compound & symmetry & system & theory & remark & result \\
\hline
adsorbate-free Mo(110) & - & Co atom (in C11H10Co2O5; bonded to 4 C and Co, and to 2 Mo of the surface) of the adsorbed product of the step CCTBA → CO* + C11H10Co2O5* (CCTBA dissociates at its Co-C bond), surface concentration Γ = 0.89 nm⁻² & RPBE ΔSCF on r2SCAN+rVV10 geometries & its lab check passed, but had no case like this; its calibration, in a metal, may not carry over; the product may have lower forms; less sure for a transition metal in a compound & core-level Co 2p3/2 binding energy (from the Fermi level, calibrated to one measured line) 779.01 eV \\
wet-etch step in which HCl in water breaks the Ga-Sb bond of the GaSb cluster model GaCl$_2$(H$_2$O)-SbH$_2$ & - & explicit solvation by 3 extra waters, 1 molar etchant in preassociated form, bond from metal to entering group formed first & ωB97M-V/SMD//B3LYP-D4 & this method missed its lab check; the vibrations don't confirm a saddle; includes the metal's uptake of water; the metal may hold too few waters & Gibbs energy of the third transition state relative to the separated reactants (Ga-Sb breaks, 25 °C) 29.9 kJ/mol \\
cubic GaAs & - & B–vacancy complex (B$_{\mathrm{Ga}}$–V$_{\mathrm{As}}$), overall spin moment 0 μB when the defect charge is +3, 1 μB when it is +2 & HISS & one charge is never the lowest (negative U); this method missed its lab check & transition level above valence band (+3/+2) 0.54 eV; transition level below conduction band (+3/+2) 1.18 eV \\
monoclinic ZrO$_2$ & - & Cl–Sc complex (Cl$_{\mathrm{O}}$–Sc$_{\mathrm{Zr}}$), charge +2, on the O site with 3 Zr at 2.05 to 2.16 Å, atom: O with 1 Cl at 1.73 Å, 2 Zr at 2.20 to 2.39 Å and 1 Sc at 2.34 Å, 1.7 Å from the defect & PBEsol ΔSCF on r2SCAN geometries & such values missed their lab check & core-level O 1s binding-energy shift (relative to the same site in the perfect crystal) 2.07 eV; core-level O 1s binding-energy shift (relative to the mean over O's sites in the perfect crystal) 1.85 eV \\
bixbyite Y$_2$O$_3$ & - & Al replacing Y (Al$_{\mathrm{Y}}$), Y site in a shell of 6 O, mean radius 2.28 Å, charge states +2 and +1 with net moments of 2 μB and 1 μB respectively & HSE & - & mass-weighted displacement ΔQ between the charge states (+2/+1) 2.60 amu^½ Å; largest displacement of an atom between the charge states (+2/+1) 0.15 Å \\
gas-phase dissociation YCp2(SH)⁺ → YCp2 + SH⁺ & - & - & ωB97M-V//ωB97X-D3(BJ) & not checked against measurements & dissociation energy at 0 K 6.73 eV \\
MoSi$_2$ & I4/mmm & Be diffusing by the vacancy mechanism, replacing silicon, with a silicon-site vacancy as its partner & r²SCAN & this method missed its lab check; may not be converged with the cell's size & activation energy of diffusion at a fixed vacancy concentration 1.09 eV \\
a shorted capacitor of tetragonal (P4mm) BaTiO3 (001) on SrO-ended SrRuO3(001) and under TiN(001) & - & 17 cation planes thick, ending in TiO2, cubic perovskite SrRuO3 and rock-salt TiN strained to fit the film, abrupt single-domain model, polarized away from the top interface, reached by spontaneous reversal from the opposite polarity, planes counted from the interface that the polarization points away from & r2SCAN+rVV10 & not checked against measurements; the top electrode is strained by up to 6.1% & density of states at the Fermi level in cation plane 13 0.0022 per eV per cation; density of states at the Fermi level in cation plane 14 4.3e-05 per eV per cation; density of states at the Fermi level in cation plane 15 0.0041 per eV per cation; density of states at the Fermi level in cation plane 16 0.0015 per eV per cation; density of states at the Fermi level in cation plane 17 0.074 per eV per cation \\
gaseous GeFCl2 & - & name: dichlorofluorogermyl radical & G0W0@ωB97X-D3(BJ)//ωB97X-D3(BJ) & not checked against measurements & binding energy of occupied level 13 (counted from the highest, with levels of like energy grouped) 18.5 eV; binding energy of occupied level 14 (counted from the highest, with levels of like energy grouped) 19.0 eV; binding energy of occupied level 15 (counted from the highest, with levels of like energy grouped) 25.6 eV; binding energy of occupied level 16 (counted from the highest, with levels of like energy grouped) 26.2 eV; binding energy of occupied level 17 (counted from the highest, with levels of like energy grouped) 36.5 eV \\
amorphous In-Zn mixed oxide with a molar In-to-Zn ratio of 1:3 & - & Zn atom (bonded to 4 O; 2.84 Å from the defect) at interstitial H (charge -1; as a hydroxyl; nearest metals In at 2.5 Å, Zn at 2.5 Å, Zn at 2.6 Å, Zn at 2.6 Å and Zn at 2.7 Å) & HSE06 on r2SCAN geometries & such values missed their lab check; a learned potential made the glass; it may ionize in a larger cell; metals trap two of the electrons, and in HSE06 such forms are almost never as stable as charge +1; includes a lasting rearrangement of the glass & quadrupole coupling C_Q of ⁶⁷Zn 18.1 MHz \\
reaction Co(iPr-amd)2* → Co(iPr-amd)* + iPr-amd* on Co/Si-terminated CoSi(100) precovered with 10.2 H per nm² & - & 1.56 nm² cell, iPr-amd: N,N'-diisopropylacetamidinate & harmonic transition-state theory on rev-vdW-DF2 & this method missed its lab check on clean surfaces' barriers; close to its periodic image, so may depend on the cell's size; only an estimate, as no saddle converged; may be too fast, as any rise to the separated fragments isn't counted & log10 of the forward rate constant in s⁻¹ (200 °C) 12.0; log10 of the forward rate constant in s⁻¹ (300 °C) 12.4; log10 of the forward rate constant in s⁻¹ (400 °C) 12.6 \\
monoclinic Ga$_2$O$_3$ & - & Sr replacing Ga (Sr$_{\mathrm{Ga}}$), Ga site in a shell of 6 O, mean radius 2.00 Å, charge states +2 and +1 with net moments of 1 μB and 2 μB respectively & r²SCAN & the same atoms are lower as another defect; the spin is unsure; may be a broken-symmetry spin state; one charge would lose its carrier to a band; from an extrapolated curve; such values missed their lab check & relaxation energy (charge +2, from the geometry of charge +1) 0.56 eV; Huang Rhys factor (charge +2, from the geometry of charge +1) 13 \\
Zn/W co-doped rocksalt AlN with 12.5% Zn and 4.17% W on the cation sites & - & unstressed, disorder represented by a single Al$_{40}$Zn$_6$W$_2$N$_{48}$ quasirandom cell & HSE06 on r2SCAN+rVV10 geometries & this method missed its lab check & calculated band gap (counting any defect levels) 2.0 eV \\
monoclinic HfO$_2$ & P2$_1$/c & In–Li complex (In$_{\mathrm{Hf}}$–Li$_{\mathrm{i}}$), charge -1, spin 1/2, about C1 symmetry, nucleus: Hf with 7 O at 2.08 to 2.24 Å, 3.23 Å from the atom with the most spin & r2SCAN on HSE06 geometries & this charge is never the stable one & net spin on the atom (in its Voronoi cell) 0.141 electrons \\
TiB$_2$ & P6/mmm & AlB$_2$-type crystal, [0001] tensile test, cell otherwise free to relax & r²SCAN & - & volume change (at 1% tensile strain) 0.7 %; volume change (at 2.5% tensile strain) 1.8 %; volume change (at 5% tensile strain) 3.8 %; volume change (at 7.5% tensile strain) 5.8 %; volume change (at 10% tensile strain) 7.8 %; volume change (at 12.5% tensile strain) 9.9 % \\
freestanding HfO$_2$ membrane with (001) faces and 6 cation layers, derived from the polar oIII polymorph (Pca2_1) & - & polar axis along c, 1×2 supercell (52 Å²) with 2 OH⁻ adsorbed on the positive surface and 2 H⁺ on the negative, 1 Si substituting for Hf in the positive surface's outermost cation layer & r2SCAN+rVV10 & not checked against measurements & mean change on doping in the bond vectors of cation layer 1 (counted from the polarization's positive face) 0.20 Å; mean change on doping in the bond vectors of cation layer 2 (counted from the polarization's positive face) 0.09 Å; mean change on doping in the bond vectors of cation layer 3 (counted from the polarization's positive face) 0.03 Å; mean change on doping in the bond vectors of cation layer 4 (counted from the polarization's positive face) 0.01 Å; mean change on doping in the bond vectors of cation layer 5 (counted from the polarization's positive face) 0.00 Å; mean change on doping in the bond vectors of cation layer 6 (counted from the polarization's positive face) 0.00 Å \\
an As vacancy near the interface of pseudomorphic In0.5Ga0.5P on GaAs(001) & - & 4.9 Å into the GaAs from interface 1, at a site bonded to 4 Ga & HSE & one site in one model; this method missed its lab check & effective correlation energy U (charge +2) -0.33 eV; effective correlation energy U (charge +1) 1.00 eV; effective correlation energy U (charge 0) -0.10 eV \\
S diffusion along the Σ5 (001) twist grain boundary in fcc Ir & - & - & r²SCAN & this method missed its lab check & activation energy including any defect formation (along [310]) 2.20 eV; activation energy including any defect formation (along [-130]) 2.20 eV \\
H_i near the a-ZrO$_2$/a-Al$_2$O$_3$ interface & - & depth of 1.4 Å in amorphous Al$_2$O$_3$ from interface 2, 1 O neighbor(s) in charge state +1, 1 Zr neighbor(s) in charge state -1 & TASK & one site in one model; a metastable level in HSE06; the H stays a proton, with its electrons on the stack's own atoms; the same calculation in HSE06 missed its lab check & transition level above valence band of amorphous ZrO2 (0/-1) 2.56 eV \\
Al(C2H5)3 adsorbed on Al/Ni-terminated NiAl(110) precovered with 3.0 (EtCp) per nm² & - & 1.64 nm² cell & r2SCAN+rVV10//rev-vdW-DF2 & the same calculation in rev-vdW-DF2 missed its lab check on clean surfaces; it may split as it lands; the clean surface's cell may differ in width; it binds differently on the clean surface & change in adsorption energy from the clean surface (positive if weaker) 0.25 eV \\
rhombohedral LaAlO$_3$ & - & Mo replacing Al (Mo$_{\mathrm{Al}}$), μ$_i$ = μ$_i$(pure element) for every species & HSE & a hybrid suits this metal reservoir poorly; not checked against measurements & formation energy with Fermi level at valence band top (charge -1) 9.93 eV \\
rutile GeO2 & P42/mnm & As on Ge's site next to a vacancy of Ge, charge -2, spin 1/2, about C1 symmetry, nucleus: O with 2 Ge at 1.77 Å, 2.79 Å from the atom with the most spin & DD-PBE0 on HSE06 geometries & - & isotropic ¹⁷O hyperfine coupling a -7.50 MHz; axial ¹⁷O hyperfine coupling b (A∥ = a + 2b) -3.27 MHz; net spin on the atom (in its Voronoi cell) 0.017 electrons \\
the reaction AlH3(N(CH3)3)* → AlH3* + N(CH3)3* on Al-terminated θ-CuAl2(001) precovered with 2.2 hfac per nm² & - & 1.83 nm² cell, hfac: hexafluoroacetylacetonate & RPBE//rev-vdW-DF2 & the surface itself rearranges; the layer rearranges into a lower form than its reference; the layer has a lower arrangement that the search missed; counts from the reactant's rearranged layer; the search may have missed a lower arrangement of the layer; no saddle, and the path may rise further & energy of the proposed path's top above the adsorbed reactant 0.26 eV \\
bare wurtzite ZnO(10-10) & - & reaction ZrCl4 → ZrCl3* + Cl* (dissociative adsorption), periodic cell with a 1.34 nm² cross section & transition-state theory on HSE06-D3(BJ)//r2SCAN+rVV10 & r2SCAN+rVV10 missed its lab check on barriers & log10 of the rate constant of crossing the barrier in s⁻¹ (from the adsorbed state, 100 °C) 7.4; log10 of the rate constant of crossing the barrier in s⁻¹ (from the adsorbed state, 200 °C) 8.6; log10 of the rate constant of crossing the barrier in s⁻¹ (from the adsorbed state, 300 °C) 9.4; log10 of the rate constant of crossing the barrier in s⁻¹ (from the adsorbed state, 400 °C) 9.9 \\
Ge-I & - & Al–Ga complex (Al$_{\mathrm{Ge}}$–Ga$_{\mathrm{Ge}}$), overall spin moment 1 μB when the defect charge is -1, 0 μB when it is -2 & HISS & the pair isn't bound at some charges; such barriers missed their lab check, and real ones can be far lower & classical capture barrier from the configuration-coordinate curves (electron capture at charge -1) 0.18 eV \\
zinc-blende BN & - & C–O complex (C$_{\mathrm{B}}$–O$_{\mathrm{N}}$), defect charge +1, electron spin 1/2, point symmetry close to C_3v & HSE & - & net spin on all the B atoms 0.14 electrons; net spin on all the C atoms 0.69 electrons; net spin on all the N atoms 0.09 electrons; net spin on all the O atoms 0.08 electrons \\
hydroxylated bixbyite In2O3(111), with 3.4 bridging OH per nm² & - & reaction (O)2InMe* + H2O → (O)2In(OH)* + CH4 (co-reactant's ligand exchange; following O-H* + InMe3 → O-InMe2* + CH4 and then O-H* + O-InMe2* → (O)2InMe* + CH4; the grafted In is bonded to three O of the surface), 1.78 nm² cell & HSE06-D3(BJ)//r2SCAN+rVV10 & r2SCAN+rVV10 missed its lab check on barriers; the barrier may be largely the molecule's release from another site & activation barrier (from the adsorbed state) 2.00 eV; transition-state energy (relative to the separated reactants) 1.07 eV; reverse barrier (from the adsorbed products) 1.42 eV \\
2×1-reconstructed Si(001) surface with its top layer of Ge, otherwise clean & - & reaction AsH* → As* + H* (decomposition of an adsorbed fragment; the group's H moves to a surface Ge atom that is bonded to its site) bridging neighbouring atoms of two dimers in one row (Ge and Ge), periodic cell with a 2.36 nm² cross section & rev-vdW-DF2//r2SCAN+rVV10 & not checked against measurements & reaction energy 0.35 eV; reaction energy (to the product, at the best site found) -0.62 eV \\
[SiO$_2$(C$_9$H$_6$NO)(OH)]²⁻ in aqueous solution & - & tetrahedral, singlet, ligand bound by 1 phenolic O; ligand, in any protonation state: 8-hydroxyquinolinate & B3LYP-D4/C-PCM with no outer waters & - & bond length from Si to the ligand's phenolic O 1.747 Å; bond length from Si to oxo 1.591 Å; bond length from Si to hydroxide 1.701 Å \\
dissociative electron attachment to gas-phase MoF$_2$Cl$_4$ yielding F⁻ and MoFCl$_4$ & - & - & CCSD(T)//ωB97X-D3(BJ) & not checked against measurements; some of this molecule's thresholds have a large triples correction & thermochemical threshold energy at 0 K -0.44 eV \\
aqueous half-reaction [VOF3(OH)(H2O)]⁻ + e⁻ ⇌ [VOF3(OH)]²⁻ + H2O & - & - & LC-ωPBE-D3(BJ)/SMD//B3LYP-D4 with no outer waters and a literature proton hydration energy & the same calculation in ωB97M-V/SMD missed its lab check; the method's mean absolute error on like measurements is 0.44 V & standard reduction potential vs SHE 0.57 V \\
AlP & F-43m & (111) surface, 19.0 Å slab, with a stepped cut in a cell of 7.74 × 7.74 Å at 60°, on one of the slab's two faces, for the P atom 0.87 Å below the outermost atom & r²SCAN & may depend on the slab's thickness & Bader charge -2.08 e; shortest P-Al distance 2.307 Å \\